{"formula": "reduced-density amorphous InGaZnO4 (ρ = 4.75 g cm⁻³)", "case": "O atom (bonded to 1 In, 1 Ga and 1 Zn; 3.31 Å from the defect) at an O vacancy (charge +2; the missing O was bonded to 2 In and 1 Ga; nearest metals In at 2.1 Å, In at 2.3 Å, Ga at 2.7 Å, Ga at 3.3 Å and Ga at 3.9 Å)", "xc": "r2SCAN", "remark": "such values missed their lab check; a learned potential made the glass", "quadrupole coupling C_Q of ¹⁷O [MHz]": 4.67, "field-gradient asymmetry η": 0.81}